1. Ba<sub>2</sub>PI in P-3m1: r2SCAN+rVV10 pressure dependence of the mean index of refraction d⟨n⟩/dP 33.04 10⁻³ per GPa, highest photoelastic stress coefficient 38.5 per TPa, maximum acousto-optic figure of merit M<sub>2</sub> for longitudinal waves 44.87 10⁻¹⁵ s³/kg, maximum Brillouin figure of merit n⁷p²/(ρv) 1140.7 10⁻⁹ m² s/kg
2. Cs<sub>2</sub>Hg<sub>3</sub>S<sub>4</sub> in Ibam: r2SCAN+rVV10 pressure dependence of the mean index of refraction d⟨n⟩/dP 28.59 10⁻³ per GPa, highest photoelastic stress coefficient 39.29 per TPa, maximum acousto-optic figure of merit M<sub>2</sub> for longitudinal waves 63.8 10⁻¹⁵ s³/kg, maximum Brillouin figure of merit n⁷p²/(ρv) 884.2 10⁻⁹ m² s/kg
3. Rb<sub>2</sub>TlIBr<sub>2</sub> in P-3m1: r²SCAN pressure dependence of the mean index of refraction d⟨n⟩/dP 43.92 10⁻³ per GPa, highest photoelastic stress coefficient 141.73 per TPa, maximum acousto-optic figure of merit M<sub>2</sub> for longitudinal waves 270.9 10⁻¹⁵ s³/kg
4. lithium sulfocyanate in Pnma: r2SCAN+rVV10 pressure dependence of the mean index of refraction d⟨n⟩/dP 29.41 10⁻³ per GPa, highest photoelastic stress coefficient 38.11 per TPa, maximum acousto-optic figure of merit M<sub>2</sub> for longitudinal waves 35.1 10⁻¹⁵ s³/kg, maximum Brillouin figure of merit n⁷p²/(ρv) 1726.4 10⁻⁹ m² s/kg
5. RbAuH2 in P63/mmc: r²SCAN pressure dependence of the mean index of refraction d⟨n⟩/dP 53.40 10⁻³ per GPa, highest photoelastic stress coefficient 28.05 per TPa, maximum acousto-optic figure of merit M<sub>2</sub> for longitudinal waves 87.2 10⁻¹⁵ s³/kg
6. Cs<sub>2</sub>P<sub>2</sub>S<sub>6</sub> in Immm: r2SCAN+rVV10 pressure dependence of the mean index of refraction d⟨n⟩/dP 92.44 10⁻³ per GPa, highest photoelastic stress coefficient 44.8 per TPa, maximum acousto-optic figure of merit M<sub>2</sub> for longitudinal waves 173.13 10⁻¹⁵ s³/kg, maximum Brillouin figure of merit n⁷p²/(ρv) 1786 10⁻⁹ m² s/kg
7. lunar caustic in R3c: r2SCAN+rVV10 pressure dependence of the mean index of refraction d⟨n⟩/dP 18.68 10⁻³ per GPa, maximum acousto-optic figure of merit M<sub>2</sub> for longitudinal waves 33.8 10⁻¹⁵ s³/kg, maximum Brillouin figure of merit n⁷p²/(ρv) 597.2 10⁻⁹ m² s/kg
8. NaYTe<sub>2</sub> in R-3m: r²SCAN pressure dependence of the mean index of refraction d⟨n⟩/dP 29.22 10⁻³ per GPa, highest photoelastic stress coefficient 9.57 per TPa, maximum acousto-optic figure of merit M<sub>2</sub> for longitudinal waves 41.02 10⁻¹⁵ s³/kg, maximum Brillouin figure of merit n⁷p²/(ρv) 795.1 10⁻⁹ m² s/kg